Experiment gives the (110) surface of ZnSe (F-43m) a surface energy of 0.6 J/m² ((110) face, fracture energy, fracture experiments). According to PBEsol, the (110) surface of zinc-blende ZnSe [F-43m] (15.9 Å film) has a surface formation energy of 0.41 J/m^2.
At the SevenNet-0 (machine-learned potential) level, a B atom occupying a N lattice site (B_{N}) (next to 3 Hf and 3 Zr) in Zr3HfN4 [P-6m2] (1/16 substitution) shows a ΔE_sub of 2.38 eV.
According to r2SCAN, a (111) thin film of indium (In) (about 9 Å thick, with antimony in place of the outermost indium) (remark: doubtful) has a N(EF) of 0.329 states/eV per atom.
According to PBEsol, Cu3In2YO6 [C2/m] has a minimum atomic pair distance r_min of 1.815 Å.
According to r2SCAN+D3(BJ), a sheet of W2MoS4Se2 [Cm] (1 layer) has an E_f of -0.81 eV per atom.
According to optB88-vdW, a Nb atom occupying a Ti lattice site (Nb_{Ti}) in hafnium titanate (HfTiO4) [P21212] (1/4 substitution) (remark: doubtful: it includes the strain energy of another functional's geometry) has a ΔE_sub of 1.99 eV.
According to LDA, a B atom occupying a C lattice site (B_{C}) (site 5 of 6) in SnSi5C6 [Cm] (dopant: B, 16.7%) has a calculated largest energy gap near the Fermi level of 0.731 eV and a calculated energy gap between occupied and unoccupied states of 0.000 eV.
According to PBEsol, a Pb atom occupying a Sc lattice site (Pb_{Sc}) (site 1 of 2) in In2Sc3N5 [C2/m] (1/9 substitution) has an a-axis lattice constant of 10.67 Å, a unit cell dimension b of 3.261 Å, a length of lattice vector c of 7.954 Å, a mean distance between the dopant and its 6 nearest neighbours of 2.402 Å and a change in average atomic volume of 2.818 %.
According to PBEsol, Zn2SeS [P-4m2] has a crystal density of 4.830 g/cm^3, an average distance from each atom to its closest neighbor of 2.360 Å, a Se–neighbour distance averaged over the 4 closest atoms of 2.424 Å and a S–neighbour distance averaged over the 4 closest atoms of 2.339 Å.
At the HSEsol level, the (11-20) face of AlZnScO4 [R3m] (film thickness 6.5 Å) shows a calculated energy gap of 4.15 eV.
According to MACE-MPA-0 (machine-learned potential), AlScY2N4 [R3m] has a compression modulus of 185 GPa.
At the TPSS level, the (100) face of tantalum arsenide (TaAs) [I41md] (film thickness 8.7 Å) (remark: doubtful: it includes the strain energy of another functional's geometry) shows a surface formation energy of 2.43 J/m^2.
At the GW (G₀W₀@PBE) level, MoWSeS3 [P3m1] (remark: doubtful) shows a calculated energy gap of 1.21 eV.
At the PBE+D3(BJ) level, the (100) surface of In2GaAs3 [I-4m2] (6.3 Å film) (remark: doubtful: it includes the strain energy of another functional's geometry) shows a surface formation energy of 0.72 J/m^2.
According to WC, the (10-10) face of hcp iridium (film thickness 14.3 Å) has a density of states N(E) averaged over approximately EF ± 0.2 eV of 1.377 states/eV per atom.
According to LAK, the (010) face of HZO (HfZrO4) [P21/m] (film thickness 7.2 Å) has a calculated lowest direct band-gap energy E_dir of 4.198 eV.